Q: What does DD-PBE0 on HSE06 geometries give for an Au_In center in bixbyite indium sesquioxide (Ia-3) (charge +1, spin 1/2, on the In site with 6 O at a mean 2.18 Å, about Ci symmetry, nucleus: In with 6 O at 2.12 to 2.28 Å, 3.38 Å from the atom with the most spin, mean of 2 alike) (remark: this charge is never the stable one; the isotropic part lacks core polarization)?
A: The isotropic ¹¹⁵In hyperfine coupling a is -52.4 MHz and the axial ¹¹⁵In hyperfine coupling b (A∥ = a + 2b) is -0.86 MHz.

Q: What does DFT-HSE06 give for Na on In's site in zinc-blende InP (F-43m) (charge -1, spin 1/2, about C3v symmetry, nucleus: In with 4 P at 2.55 to 2.56 Å, 6.18 Å from the atom with the most spin, mean of 3 alike) (remark: the isotropic part lacks core polarization)?
A: The isotropic ¹¹⁵In hyperfine coupling a is -0.65 MHz and the axial ¹¹⁵In hyperfine coupling b (A∥ = a + 2b) is 4.16 MHz.